* MgNiZn11 in C2/m: DFT-r2SCAN wavelength (dip in reflectance) 560 nm, reflectance (dip in reflectance) 68 %
* RuRh2Al8 in Immm: DFT-r2SCAN wavelength (dip in reflectance) 650 nm, reflectance (dip in reflectance) 39 %
* LaZn4Ga3 in P4/mmm: DFT-r2SCAN wavelength (dip in reflectance) 740 nm, reflectance (dip in reflectance) 46 %
* Nb4AlC2S in P-6m2: DFT-r2SCAN wavelength (dip in reflectance) 540 nm, reflectance (dip in reflectance) 43 %
* La2Au3Ge in Fmmm: DFT-r2SCAN wavelength (dip in reflectance) 390 nm, reflectance (dip in reflectance) 33 %
* ZrRh3Ge2 in P6_3/mmc: DFT-r2SCAN wavelength (dip in reflectance) 610 nm, reflectance (dip in reflectance) 43 %
* GeTe2 in C2/c: r2SCAN+rVV10 wavelength (dip in reflectance) 390 nm, reflectance (dip in reflectance) 28 %
* Ba2Cu3InGe4 in P-4m2: DFT-r2SCAN wavelength (dip in reflectance) 540 nm, reflectance (dip in reflectance) 44 %
* Sr3CaAu4 in Im-3m: DFT-r2SCAN wavelength (dip in reflectance) 480 nm, reflectance (dip in reflectance) 20 %
* MgNi2Ga5 in Immm: DFT-r2SCAN wavelength (dip in reflectance) 460 nm, reflectance (dip in reflectance) 54 %
* La4PtTeSe2 in P2/m: r2SCAN+rVV10 wavelength (dip in reflectance) 570 nm, reflectance (dip in reflectance) 16 %
* Zr2Pd9Bi in P4/mmm: DFT-r2SCAN wavelength (dip in reflectance) 650 nm, reflectance (dip in reflectance) 55 %
* La4Zn3 in R-3m: DFT-r2SCAN wavelength (dip in reflectance) 640 nm, reflectance (dip in reflectance) 58 %
* Ru6Ga5Ge in Cmmm: DFT-r2SCAN wavelength (dip in reflectance) 640 nm, reflectance (dip in reflectance) 24 %
* NbMn2Ni9 in P4/mmm: DFT-r2SCAN wavelength (dip in reflectance) 650 nm, reflectance (dip in reflectance) 59 %
* UCoAl4 in P-62m: DFT-r2SCAN wavelength (dip in reflectance) 430 nm, reflectance (dip in reflectance) 52 %
* Hf3ZrSi2 in Fmm2: DFT-r2SCAN wavelength (dip in reflectance) 480 nm, reflectance (dip in reflectance) 45 %
* FeCo2 in P-3m1: DFT-r2SCAN wavelength (dip in reflectance) 480 nm, reflectance (dip in reflectance) 47 %
* Zr4AuC2Bi in P-6m2: DFT-r2SCAN wavelength (dip in reflectance) 470 nm, reflectance (dip in reflectance) 40 %
* Co2Sn5 in C2/c: DFT-r2SCAN wavelength (dip in reflectance) 680 nm, reflectance (dip in reflectance) 56 %
* YMgCu2Ga2 in P-3m1: DFT-r2SCAN wavelength (dip in reflectance) 400 nm, reflectance (dip in reflectance) 43 %
* La3NiSn in P6_3/mmc: DFT-r2SCAN wavelength (dip in reflectance) 470 nm, reflectance (dip in reflectance) 46 %
* MgAu2Zn in P4/mmm: DFT-r2SCAN wavelength (dip in reflectance) 620 nm, reflectance (dip in reflectance) 77 %
* CaNiAl4 in Cmcm: DFT-r2SCAN wavelength (dip in reflectance) 540 nm, reflectance (dip in reflectance) 57 %